First-principles data

| Compound | Symmetry | Functional | Result |
|---|---|---|---|
| Pd6InSn | P4/mmm, No. 123 | r2SCAN | interband ε2 (0.5 eV) 40; interband ε2 (0.75 eV) 26; interband ε2 (1 eV) 25; interband ε2 (1.25 eV) 33; interband ε2 (1.5 eV) 43; interband ε2 (2 eV) 30 |
| BaNiAl4 | Cmcm, No. 63 | r2SCAN | interband ε2 (3 eV) 13; interband ε2 (5 eV) 5.9 |
| Rh2PtCu | I-4m2 | r2SCAN | interband ε2 (3 eV) 14; interband ε2 (5 eV) 5.1 |
| Hf2ZrRu3 | P4/mmm, No. 123 | r2SCAN | interband ε2 (0.5 eV) 24; interband ε2 (0.75 eV) 37; interband ε2 (1 eV) 26; interband ε2 (1.25 eV) 24; interband ε2 (1.5 eV) 22; interband ε2 (2 eV) 23 |
| La3IrIn | P21/m, No. 11 | r2SCAN | interband ε2 (3 eV) 12; interband ε2 (5 eV) 6.9 |
| BiGe5Te4 | I4/mmm, No. 139 | r2SCAN+rVV10 | interband ε2 (3 eV) 8.2; interband ε2 (5 eV) 1.1 |
| Mo2Zn9Ga3 | P-3m1, No. 164 | r2SCAN | interband ε2 (0.5 eV) 32; interband ε2 (0.75 eV) 13; interband ε2 (1 eV) 7.2; interband ε2 (1.25 eV) 7.1; interband ε2 (1.5 eV) 11; interband ε2 (2 eV) 10 |
| TiMo3N4 | Pm-3m, No. 221 | r2SCAN | interband ε2 (3 eV) 5.8; interband ε2 (5 eV) 7.7 |
| CaCu3Rh4O12 | Im-3, No. 204 | r2SCAN | interband ε2 (3 eV) 9.2; interband ε2 (5 eV) 4.8 |
| CuAu2Zn | P4/mmm | r2SCAN | interband ε2 (3 eV) 9.2; interband ε2 (5 eV) 4.5 |
| NbV2Al4 | I4/mmm, No. 139 | r2SCAN | interband ε2 (3 eV) 17; interband ε2 (5 eV) 12 |
| HfFe6Ge6 | P6/mmm, No. 191 | r2SCAN | interband ε2 (3 eV) 18; interband ε2 (5 eV) 13 |
| Pd3AuBi6Sb2 | R-3, No. 148 | r2SCAN+rVV10 | interband ε2 (3 eV) 14; interband ε2 (5 eV) 5.1 |
| LaAu4In3 | R-3m | r2SCAN | interband ε2 (3 eV) 13; interband ε2 (5 eV) 4.6 |
| Ni3InGa2 | P6/mmm, No. 191 | r2SCAN | interband ε2 (3 eV) 8.6; interband ε2 (5 eV) 9.9 |
| Hf5Si3N | P63/mcm, No. 193 | r2SCAN | interband ε2 (0.5 eV) 46; interband ε2 (0.75 eV) 34; interband ε2 (1 eV) 27; interband ε2 (1.25 eV) 21; interband ε2 (1.5 eV) 18; interband ε2 (2 eV) 18 |